Simulation summary

TiNb2Mo [Fm-3m], Sn substituting for Nb, 1 in 32 | rMS-RPBEl (remark: doubtful: it includes the strain energy of another functional's geometry) | substitution energy: -0.81 eV
CaVB4 [P6/mmm], Mn substituting for vanadium, 1 of 4 replaced | TPSS (remark: doubtful: it includes the strain energy of another functional's geometry) | substitution energy: 1.72 eV
Ba2Zn6Sn3 [P31m], Cs substituting for Ba, 1 in 6 | r2SCAN+SOC (remark: doubtful: it includes the strain energy of another functional's geometry) | substitution energy: 1.91 eV
Al2B5N7 [C2], Pb substituting for Al, 1 of 6 replaced | r2SCAN | substitution energy: 10.41 eV
WMoCu2Al8 [P312], Ga substituting for Al (next to 6 Al, 3 Cu and 3 W), 1 in 24 | HSE06 | substitution energy: 0.24 eV
BeZn3Se4 [P-43m], Te substituting for Se, 1 of 16 replaced | PBEsol | substitution energy: 0.78 eV
K2NiF4-type Ca2SiO4, H substituting for O (next to 2 Si), 1 of 20 replaced | r2SCAN | substitution energy: 6.99 eV
Pd5Au2Cu [I4/mmm], Ag substituting for Pd (next to 4 Au and 8 Pd), 1 of 20 replaced | PET-OMAD-S (machine-learned potential) | substitution energy: 0.12 eV